Calculated properties

crystal, system, method, remark, (0/-1) charge transition level above the VBM of 4H-SiC [eV], (-1/-2) charge transition level above the VBM of 4H-SiC [eV]
C vacancy near the interface of SiO2 on 4H-SiC(11-20), "on the 4H-SiC side, 3.8 Å from interface 1, site with 4 Si nearest neighbors", HISS, one site in one model; a metastable level in HSE06; the same calculation in HSE06 missed its lab check, 3.25, 3.24